First-principles data

At the ωB97M-V without VV10//ωB97X-D3(BJ) level, gaseous Sn(tBu)(NMe2)2 (name: (tert-butyl)bis(dimethylamido)tin) (remark: not checked against measurements) shows a mean static electronic polarizability ⟨α⟩ of 26.1 Å³.
According to ωB97M-V without VV10//ωB97X-D3(BJ), gaseous Hf(O)H2 (name: dihydridooxohafnium) (remark: not checked against measurements) has a mean static electronic polarizability ⟨α⟩ of 6.93 Å³.